DFT results

Task: estimate the r2SCAN+rVV10 result for half-Heusler TiPdSn in F-43m.
Answer: volumetric mass density 7.80 g/cc, energy relative to competing phases -83 meV per atom and atomization energy per atom 4.92 eV per atom

Q: What does r2SCAN meta-GGA give for Th₂Ni₂Hg in P4/mbm?
A: The volumetric mass density is 12.21 g/cc, the energy relative to competing phases is -33 meV per atom, the atomization energy per atom is 4.79 eV per atom and the total DOS at the Fermi energy is 0.75 per eV per atom.

Task: estimate the r2SCAN meta-GGA result for Hf2ZnSb3 in P-4m2.
Answer: volumetric mass density 9.86 g/cc, energy relative to competing phases 0 meV per atom, atomization energy per atom 4.09 eV per atom and total DOS at the Fermi energy 0.45 per eV per atom

Q: What does r2SCAN meta-GGA give for Rb₂TiSi₆O₁₅ in Cc?
A: The volumetric mass density is 3.04 g/cc, the energy relative to competing phases is -4 meV per atom and the atomization energy per atom is 6.19 eV per atom.

Task: estimate the r2SCAN meta-GGA result for Zr4NbC5 in R-3m.
Answer: volumetric mass density 6.79 g/cc, energy relative to competing phases 9 meV per atom, atomization energy per atom 7.66 eV per atom and total DOS at the Fermi energy 0.24 per eV per atom

Q: What does r2SCAN meta-GGA give for ordered Ge₀.₂₅Si₀.₇₅ in P-4m2?
A: The volumetric mass density is 3.15 g/cc, the energy relative to competing phases is 8 meV per atom and the atomization energy per atom is 4.46 eV per atom.

Task: estimate the r2SCAN+rVV10 result for Zn2Si2As3P in C2.
Answer: volumetric mass density 4.46 g/cc, energy relative to competing phases 3 meV per atom and atomization energy per atom 3.51 eV per atom

Q: What does r2SCAN+rVV10 give for AgCl₂ in C2/m?
A: The volumetric mass density is 4.14 g/cc and the atomization energy per atom is 2.50 eV per atom.